PBEsol run on BaIn [No. 63] finished: density = 5.49 g/cm³, energy above competing phases = 58 meV/atom, states at Fermi level = 0.76 per eV per atom
r2SCAN run on Ge₃MoO₉ [No. 1] finished: density = 4.86 g/cm³, cohesive energy = 5.07 eV/atom
r2SCAN+rVV10 run on Bi2Sn3Te3 [Pm-3m] finished: density = 7.54 g/cm³, energy above competing phases = 76 meV/atom, cohesive energy = 3.01 eV/atom, states at Fermi level = 0.19 per eV per atom
r2SCAN run on CrFeB₈ [No. 14], ISPIN = 1 finished: density = 4.46 g/cm³, cohesive energy = 5.92 eV/atom, states at Fermi level = 0.399 per eV per atom
r2SCAN run on MnFeIr [No. 63] finished: density = 12.52 g/cm³, energy above competing phases = 111 meV/atom, cohesive energy = 5.21 eV/atom, states at Fermi level = 0.45 per eV per atom
r2SCAN run on ScZr₆TiB₁₆ [No. 191] finished: density = 5.60 g/cm³, energy above competing phases = 9 meV/atom, cohesive energy = 6.96 eV/atom, states at Fermi level = 0.09 per eV per atom
r2SCAN+rVV10 run on Mg3AgSb3 [Cm] finished: density = 5.18 g/cm³, energy above competing phases = 25 meV/atom, cohesive energy = 2.76 eV/atom, states at Fermi level = 0.08 per eV per atom
r2SCAN run on BaYO(BO₃) [No. 62] finished: density = 4.80 g/cm³, energy above competing phases = 48 meV/atom, cohesive energy = 6.67 eV/atom
r2SCAN+U+rVV10 run on MnSnVO6 [P21/c] finished: density = 5.51 g/cm³, energy above competing phases = 57 meV/atom
r2SCAN+U run on rutile ferrous fluoride [No. 136] finished: density = 4.24 g/cm³, energy above competing phases = -193 meV/atom [observed: density 4.28 g/cm³ (rutile)]
r2SCAN+rVV10 run on Zn₂AuSbO₆ [No. 9] finished: density = 7.82 g/cm³, energy above competing phases = 50 meV/atom, cohesive energy = 3.97 eV/atom
r2SCAN+rVV10 run on Co₂IrBi [No. 11] finished: density = 12.89 g/cm³, energy above competing phases = 285 meV/atom, cohesive energy = 4.77 eV/atom, states at Fermi level = 0.52 per eV per atom